Calculated properties

Formula; Symmetry; System; Functional; Remark; Result
ε-InSe; -; -; strained cells' levels (r2SCAN, without spin-orbit coupling); -; holes' deformation potential 2.8 eV
orthorhombic BaCr2O4; Pmmn, orthorhombic; temperature: 300, mass of: Ba, mass: 40.0; Boltzmann equation in r2SCAN+U, with Ba's mass set to 40; without scattering by spins; "mean lattice thermal conductivity at 300 K by the Boltzmann equation in r2SCAN+U, with one element's mass changed 17.29 W/(m K); lattice thermal conductivity in its best direction at 300 K by the Boltzmann equation in r2SCAN+U, with one element's mass changed 23.31 W/(m K); lattice thermal conductivity in its worst direction at 300 K by the Boltzmann equation in r2SCAN+U, with one element's mass changed 8.89 W/(m K); ratio of the best direction's lattice thermal conductivity to the worst's at 300 K by the Boltzmann equation in r2SCAN+U, with one element's mass changed 2.62; mean lattice thermal conductivity with one isotope of each element at 300 K by the Boltzmann equation in r2SCAN+U, with one element's mass changed 17.56 W/(m K); lattice thermal conductivity along a at 300 K by the Boltzmann equation in r2SCAN+U, with one element's mass changed 19.68 W/(m K)"